* the reaction Al(CH3CH(CH2)CH3)(CH2CHCH2)* → Al(CH3CH(CH2)CH3)* + CH2CHCH2* on Al-terminated NiAl(100): rev-vdW-DF2 Al-C distance in the transition state (breaking bond) 2.39 Å, magnitude of the transition state's imaginary frequency (rigid slab) 122 cm-1, net Bader charge on the adsorbate in the transition state -1.21 e, zero-point correction to the forward barrier -0.03 eV